DFT results

[r2SCAN] cubic Cs3 Ge13 Si4 (Fd-3m, #227), (110) surface plane: specific surface energy = 0.41 J/m^2
[r2SCAN] orthorhombic Hf2 Re5 W1 Y1 (Cmcm, #63), (310) surface plane: specific surface energy = 2.75 J/m^2
[r2SCAN+rVV10] Tl7Pb15Bi5O (R3m), (0001) surface: specific surface energy = 0.42 J/m^2
[r2SCAN] monoclinic O6 Sc1 Ti8 (P2/c, #13), (101) surface plane: specific surface energy = 1.58 J/m^2
[r2SCAN] Fe5SiB2 (I4/mcm), (114) surface: specific surface energy = 2.48 J/m^2
[r2SCAN] CoNi3Si4 (P21/m), (001) surface, no spin: specific surface energy = 1.94 J/m^2
[r2SCAN+rVV10] tetragonal C2 Lu2 O7 (P42/m, #84), (111) surface plane: specific surface energy = 0.57 J/m^2
[r2SCAN] Sc5N4 (R-3m), (10-14) surface: specific surface energy = 1.83 J/m^2
[r2SCAN] umangite (Cu3Se2), (101) surface plane: specific surface energy = 0.43 J/m^2
[r2SCAN] Mn3FeCo4As2 (I4/mmm), (001) surface: specific surface energy = 0.77 J/m^2
[r2SCAN] D019 WIr3 (P63/mmc, #194), (10-10) surface plane: specific surface energy = 3.07 J/m^2
[r2SCAN+rVV10] Cu2MgSiTe3S (Cm), (11-2) surface: specific surface energy = 0.54 J/m^2